r²SCAN+rVV10 shifted to the HSE06 gap predicts that CaGdCuTeSe2 (#63) has a refractive index n along [100] at λ = 589 nm of 3.01, a refractive index n along [010] at λ = 589 nm of 3.00 and a refractive index for 589 nm light polarised parallel to the c-axis of 3.11.
r²SCAN shifted to the HSE06 gap gives CsLiHgF4 (cesium lithium mercury fluoride) (#11) a refractive index n along [010] at λ = 589 nm of 1.58, an index of refraction at 589 nm for light polarized 36° from the c-axis of 1.60 and a refractive index n at 44° from [100] (λ = 589 nm) of 1.60.
r²SCAN shifted to the HSE06 gap gives KMnS2 (potassium manganese sulfide) (#15) an index of refraction at 589 nm for light polarized 30° from the c-axis of 1.66, a refractive index n along [010] at λ = 589 nm of 1.96 and a refractive index n at 59° from [100] (λ = 589 nm) of 2.38.
r²SCAN+rVV10 shifted to the HSE06 gap predicts that Ba4CuInS6 (barium copper indium sulfide) (#14) has a refractive index n along [010] at λ = 589 nm of 2.36, an index of refraction at 589 nm for light polarized 7° from the c-axis of 2.36 and a principal refractive index at 589 nm (axis close to the bc-plane normal) of 2.41.
r²SCAN shifted to the HSE06 gap predicts that Cu2MnGeTe2S2 (Fmm2) has a refractive index n along [100] at λ = 589 nm of 2.96, a refractive index n along [010] at λ = 589 nm of 3.39 and a refractive index for 589 nm light polarised parallel to the c-axis of 3.44.
r²SCAN+rVV10 shifted to the HSE06 gap predicts that C10H7ClN4 (#2) has a refractive index n at 35° from [100] (λ = 589 nm) of 1.59, a real part of the refractive index at 589 nm with the electric field 44° off the b axis of 2.05 and an index of refraction at 589 nm for light polarized 15° from the c-axis of 2.26.
r²SCAN+rVV10 shifted to the HSE06 gap predicts that Sr2BiI (strontium bismuth iodide) (#166) has a RI at 589 nm (polarization ⊥ c) of 3.06 and a refractive index for 589 nm light polarised parallel to the c-axis of 3.11.
r²SCAN+U shifted to the HSE06 gap gives Ce2NBr3 (#88) a RI at 589 nm (polarization ⊥ c) of 2.03 and a refractive index for 589 nm light polarised parallel to the c-axis of 2.07.
r²SCAN shifted to the HSE06 gap predicts that Li2PbSiSe2S2 (C2) has a refractive index approximately perpendicular to (001) at a wavelength of 589 nm of 2.76, a refractive index n along [010] at λ = 589 nm of 2.84 and a refractive index n at 6° from [100] (λ = 589 nm) of 2.95.
r²SCAN shifted to the HSE06 gap predicts that Na2VOF5 (#1) has a n(589 nm, E nearly ⊥ ac) of 1.46, a refractive index n at 22° from [100] (λ = 589 nm) of 1.49 and an index of refraction at 589 nm for light polarized 41° from the c-axis of 1.65.
r²SCAN+U shifted to the HSE06 gap predicts that CoTaNbO6 (cobalt tantalum niobium oxide) (#102) has a RI at 589 nm (polarization ⊥ c) of 2.37 and a refractive index for 589 nm light polarised parallel to the c-axis of 2.44.
r²SCAN+rVV10 shifted to the HSE06 gap predicts that Ho2NBrCl2 (#12) has a refractive index n at 22° from [100] (λ = 589 nm) of 2.06, a refractive index n along [010] at λ = 589 nm of 2.10 and an index of refraction at 589 nm for light polarized 51° from the c-axis of 2.12.
r²SCAN+U+rVV10 shifted to the HSE06 gap predicts that RbTlMnBr4 (rubidium thallium manganese bromide) (#11) has a refractive index n along [010] at λ = 589 nm of 1.89, a principal refractive index at 589 nm (axis close to the bc-plane normal) of 1.91 and an index of refraction at 589 nm for light polarized 7° from the c-axis of 1.95.
r²SCAN+U shifted to the HSE06 gap gives BaMn2Fe4O11 (Cc) an index of refraction at 589 nm for light polarized 13° from the c-axis of 2.44, a refractive index n at 13° from [100] (λ = 589 nm) of 2.60 and a refractive index n along [010] at λ = 589 nm of 2.61.
r²SCAN shifted to the HSE06 gap predicts that AcMgIO6 (#149) has a RI at 589 nm (polarization ⊥ c) of 1.83 and a refractive index for 589 nm light polarised parallel to the c-axis of 1.84.
r²SCAN shifted to the HSE06 gap predicts that ordered Mg0.5Cd0.25Zn0.25O (#121) has a RI at 589 nm (polarization ⊥ c) of 1.90 and a refractive index for 589 nm light polarised parallel to the c-axis of 1.89.
r²SCAN shifted to the HSE06 gap gives RbTl(SH)2 (#87) a RI at 589 nm (polarization ⊥ c) of 2.30 and a refractive index for 589 nm light polarised parallel to the c-axis of 2.26.
r²SCAN+U shifted to the HSE06 gap gives Na2VOF4 (C2/c) an index of refraction at 589 nm for light polarized 3° from the c-axis of 1.45, a refractive index n along [010] at λ = 589 nm of 1.49 and a principal refractive index at 589 nm (axis close to the bc-plane normal) of 1.64.
r²SCAN+U shifted to the HSE06 gap predicts that NiGaF6 (nickel gallium fluoride) (#148) has a RI at 589 nm (polarization ⊥ c) of 1.67 and a refractive index for 589 nm light polarised parallel to the c-axis of 1.68.
r²SCAN+U shifted to the HSE06 gap gives Na2CaWF8 (sodium calcium tungsten fluoride) (#47) a refractive index n along [100] at λ = 589 nm of 1.58, a refractive index n along [010] at λ = 589 nm of 1.55 and a refractive index for 589 nm light polarised parallel to the c-axis of 1.57.
r²SCAN shifted to the HSE06 gap gives GdZnSbO (#129) a RI at 589 nm (polarization ⊥ c) of 3.77 and a refractive index for 589 nm light polarised parallel to the c-axis of 3.65.
r²SCAN shifted to the HSE06 gap predicts that K3TbSi3O8(OH)2 (Pnma) has a refractive index n along [100] at λ = 589 nm of 1.60, a refractive index n along [010] at λ = 589 nm of 1.58 and a refractive index for 589 nm light polarised parallel to the c-axis of 1.59.
r²SCAN shifted to the HSE06 gap predicts that TcOF2 (#52) has a refractive index n along [100] at λ = 589 nm of 1.82, a refractive index n along [010] at λ = 589 nm of 2.64 and a refractive index for 589 nm light polarised parallel to the c-axis of 2.42.
r²SCAN+rVV10 shifted to the HSE06 gap gives C13H19N3S2 (P-1) a real part of the refractive index at 589 nm with the electric field 14° off the b axis of 1.60, a refractive index n at 32° from [100] (λ = 589 nm) of 1.89 and an index of refraction at 589 nm for light polarized 30° from the c-axis of 2.97.